Calculated properties

Within DFT-PBEsol, barium calcium copper oxide (BaCaCu4O6) [No. 25] is found to have a density of states N(E) averaged over approximately EF ± 0.4 eV of 0.296 states/eV per atom.
SmS2 [P21/c] was studied in rVV10, where its density of states N(E) averaged over approximately EF ± 0.4 eV equals 1.523 states/eV per atom, its spin polarization near the Fermi level equals 90.22 % and its maximum atom-resolved spin moment equals 5.268 μB.
Within DFT-PBEsol, TiCu3Al8 intermetallic [No. 21] (P = 12 GPa) is found to have a density of states N(E) averaged over approximately EF ± 0.4 eV of 0.381 states/eV per atom.
AuHg5 [P21/m] was studied in DFT-PBEsol, where its density of states N(E) averaged over approximately EF ± 0.4 eV equals 0.293 states/eV per atom.
calcium titanium oxide (CaTi2O4) [No. 63] was studied in mBEEF, where its density of states N(E) averaged over approximately EF ± 0.4 eV equals 0.418 states/eV per atom.
Co5Ni7 [C2/m] was studied in DFT (r2SCAN), where its density of states N(E) averaged over approximately EF ± 0.4 eV equals 0.945 states/eV per atom, its spin polarization near the Fermi level equals -71.31 % and its maximum atom-resolved spin moment equals 1.941 μB.
Within SG4, V3Cr4 intermetallic [No. 148] (-0.5% uniaxial deformation along [0001]) is found to have a density of states N(E) averaged over approximately EF ± 0.4 eV of 0.894 states/eV per atom.
Within mBEEF, Hf2MoCo6Al3 [P4/mmm] (on the lattice of Ti2MoCo6Al3) is found to have a density of states N(E) averaged over approximately EF ± 0.4 eV of 0.457 states/eV per atom, a spin polarization near the Fermi level of 23.31 % and a maximum atom-resolved spin moment of 1.253 μB.